Calculated properties

Q: What does HSE06 hybrid DFT give for C5H5CuIN3O2 in P2_1/c, no. 14?
A: The calculated direct gap Eg^dir is 1.29 eV, the calculated fundamental gap including spin–orbit effects is 1.20 eV and the calculated lowest direct bandgap including spin-orbit interaction is 1.20 eV.

Task: estimate the r2SCAN meta-GGA result for IrVSi in Pnma, no. 62.
Answer: compression modulus 211 GPa

Task: estimate the r2SCAN meta-GGA result for Sn2Fe in Fm-3m, no. 225.
Answer: magnitude of ms(Fe) with SOC 2.65 μ_B

Q: What does r2SCAN+U give for OsIn2MnO8 in Cmmm, no. 65?
A: The modulus of the indium nuclear quadrupole coupling e²Qq/h is 127 MHz and the maximum indium nuclear quadrupole resonance (NQR) frequency is 20.5 MHz.

Q: What does r2SCAN+U give for PdCoY2O6 in P2_1/c, no. 14?
A: The electron DOS effective mass is 6.1 m0, the effective conduction band density of states (300 K) is 3.8e+20 per cm³, the energy offset of the next same-spin conduction band is 0.00 eV, the mh is 2.8 m0, the density-of-states mass md* for holes is 3.1 m0 and the valence band effective density of states Nv at 300 K is 1.4e+20 per cm³.

Q: What does r2SCAN+U give for CaFe5O7 in Cmcm?
A: The separation of the two highest valence bands in the VBM spin channel is 0.00 eV.

Q: What does r2SCAN meta-GGA give for Ta4GaAlC2 in P-6m2?
A: The atomic volume is 14.2 Å3/atom.

Q: What does r2SCAN meta-GGA give for TiMoP2 in Imm2?
A: The atomic volume is 14.7 Å3/atom.

Task: estimate the r2SCAN meta-GGA result for La2Pd4InAs3 in P-4m2.
Answer: unscreened Drude plasma frequency ħω_p 3.31 eV, minimum unscreened plasma energy over polarizations 2.61 eV, lowest plasmon energy ħω_pl 13.00 eV, opaque-surface solar absorptance α_sol 48 %, daylight transmission at 10 nm thickness 30 % and spectral width of the hyperbolic regime 0.00 eV

Task: estimate the r2SCAN meta-GGA result for Pt5IrNi4 in P4/mmm, no. 123.
Answer: optical reflectivity R at 450 nm 66 %, optical reflectivity R at 550 nm 70 %, optical reflectivity R at 633 nm 73 % and optical reflectivity R at 650 nm 74 %

Task: estimate the r2SCAN meta-GGA result for Au6MgY5 in Immm, no. 71 (remark: metallic, and in good metals electrons carry most of the heat).
Answer: B/G 3.02, vl 3.45 km/s, sound velocity vT (shear mode) 1.65 km/s, Debye velocity 1.86 km/s, θ_Debye 197 K and κph,min 0.47 W/m-K

Task: estimate the r2SCAN+rVV10 result for Sn2Ti2ZnO7 in C2/c, no. 15.
Answer: bulk modulus B 30.2 GPa

Task: estimate the r2SCAN+rVV10 result for SnY5S5 in C2/m, no. 12.
Answer: ε1 at 633 nm 5.1 and optical dielectric constant (imaginary part, 633 nm) 6.4

Task: estimate the r2SCAN meta-GGA result for BiPO4 in Pmn21.
Answer: electron effective mass along b 0.54 m0, electron effective mass along [001] 0.64 m0 and effective mass of electrons along the crystallographic a axis 4.6 m0

Q: What does r2SCAN meta-GGA give for GaAuTi in F-43m, no. 216?
A: The 3d orbital population per Ti atom (occupied states) is 2.8, the occupied Ti 3d band center relative to the valence band maximum is -1.53 eV, the 5d orbital population per Au atom (occupied states) is 9.4, the occupied Au 5d band center relative to the valence band maximum is -5.59 eV, the 4s orbital population per Ga atom (occupied states) is 1.3 and the occupied Ga 4s band center relative to the valence band maximum is -6.29 eV.

Q: What does r2SCAN meta-GGA give for SrNi6As2 in P4/mmm?
A: The bulk modulus B is 89.9 GPa.

Q: What does r2SCAN meta-GGA give for AlGa5Ru6 in Cmmm, no. 65?
A: The ρλ along the worst axis is 7.15 ×10⁻¹⁶ Ω m².

Task: estimate the r2SCAN meta-GGA result for NiPrGe in Pnma, no. 62.
Answer: CIELAB lightness 72, CIELAB red-green coordinate a* 3, yellowness (b*) -1 and C* 3

Q: What does r2SCAN meta-GGA give for ZnRu2Nb in P4/mmm, no. 123?
A: The optical reflectivity R at 450 nm is 61 %, the optical reflectivity R at 550 nm is 61 %, the optical reflectivity R at 633 nm is 55 % and the optical reflectivity R at 650 nm is 55 %.

Q: What does r2SCAN meta-GGA give for GaSc in Cmcm, no. 63?
A: The compression modulus is 83 GPa.

Q: What does r2SCAN meta-GGA give for Cu3RhTi8 in P4/mmm, no. 123?
A: The rhodium electric field gradient (Vzz) is 2.39 ×10²¹ V/m² and the electric field gradient asymmetry η at the rhodium nucleus is 0.00.

Q: What does r2SCAN meta-GGA give for Rh2MgB2 in Fddd, no. 70?
A: The average Bader volume of Mg is 6.6 Å^3, the average Bader volume of Rh is 20.2 Å^3 and the average Bader volume of B is 9.9 Å^3.

Q: What does GW (G0W0 from r2SCAN) give for TaScO4 in P2_1/c, no. 14?
A: The calculated direct gap Eg^dir is 4.56 eV, the quasiparticle renormalization factor Z at the VBM is 0.76, the spectral weight of the quasiparticle peak at the CBM is 0.81, the calculated fundamental gap including spin–orbit effects is 4.55 eV and the calculated lowest direct bandgap including spin-orbit interaction is 4.55 eV.

Task: estimate the r2SCAN meta-GGA result for FeTlS2 in C2/m, no. 12.
Answer: average spin moment per Fe atom including induced moments 3.98 μ_B